| compound | symmetry | functional | result |
|---|---|---|---|
| TaSn2 | I4/mcm | DFT-r2SCAN | average Bader volume of Ta 17.4 Å3; average Bader volume of Sn 24.7 Å3 |
| RbRaBi | P63/mmc | r2SCAN+rVV10 | average Bader volume of Rb 30.7 Å3; average Bader volume of Ra 37.3 Å3; average Bader volume of Bi 64.2 Å3 |
| hexagonal strontium lanthanum silicide Sr₂La₃Si₇ | P-62m, #189 | DFT-r2SCAN | average Bader volume of Sr 21.0 Å3; average Bader volume of La 24.4 Å3; average Bader volume of Si 26.3 Å3 |
| TeO3 | C2/m | r2SCAN+rVV10 | average Bader volume of Te 8.8 Å3; average Bader volume of O 15.1 Å3 |
| tetragonal yttrium tantalum ruthenium boride Y₂TaRu₅B₂ | P4/mbm, #127 | DFT-r2SCAN | average Bader volume of Y 12.9 Å3; average Bader volume of Ta 14.0 Å3; average Bader volume of Ru 17.5 Å3; average Bader volume of B 8.4 Å3 |
| orthorhombic Ta₆W₅Rh intermetallic | Immm, #71 | DFT-r2SCAN | average Bader volume of Ta 14.5 Å3; average Bader volume of W 18.8 Å3; average Bader volume of Rh 19.0 Å3 |
| orthorhombic Ca₂Cu₂In intermetallic | Immm, #71 | DFT-r2SCAN | average Bader volume of Ca 15.1 Å3; average Bader volume of Cu 23.6 Å3; average Bader volume of In 34.0 Å3 |
| tetragonal gadolinium neptunium oxide GdNpO₄ | P4/mmm, #123 | r2SCAN+U | average Bader volume of Gd 13.6 Å3; average Bader volume of Np 14.5 Å3; average Bader volume of O 12.3 Å3 |
| orthorhombic Y₆RuRh₅ intermetallic | Cmmm, #65 | DFT-r2SCAN | average Bader volume of Y 14.5 Å3; average Bader volume of Ru 25.4 Å3; average Bader volume of Rh 25.2 Å3 |
| trigonal indium arsenide In₂As | P-3m1, #164 | r2SCAN+rVV10 | average Bader volume of In 23.8 Å3; average Bader volume of As 27.1 Å3 |
| hexagonal platinum sulfide PtS₂ | P6₃mc, #186 | r2SCAN+rVV10 | average Bader volume of Pt 15.8 Å3; average Bader volume of S 21.0 Å3 |
| trigonal palladium tin telluride Pd₂SnTe₃ | P-3m1, #164 | r2SCAN+rVV10 | average Bader volume of Pd 19.1 Å3; average Bader volume of Sn 23.3 Å3; average Bader volume of Te 28.0 Å3 |
| monoclinic yttrium rhodium indium germanide Y₄Rh₂InGe₄ | C2/m, #12 | DFT-r2SCAN | average Bader volume of Y 16.0 Å3; average Bader volume of Rh 21.0 Å3; average Bader volume of In 29.2 Å3; average Bader volume of Ge 22.6 Å3 |
| Cs2ZrTe3 | Cmcm | r2SCAN+rVV10 | average Bader volume of Cs 41.9 Å3; average Bader volume of Zr 16.7 Å3; average Bader volume of Te 54.8 Å3 |
| triclinic potassium silver tin chloride KAgSn₂Cl₆ | P1, #1 | r2SCAN+rVV10 | average Bader volume of K 21.5 Å3; average Bader volume of Ag 20.5 Å3; average Bader volume of Sn 25.4 Å3; average Bader volume of Cl 30.6 Å3 |
| monoclinic molybdenum nitride Mo₁₅N₁₆ | Cm, #8 | DFT-r2SCAN | average Bader volume of Mo 10.7 Å3; average Bader volume of N 9.8 Å3 |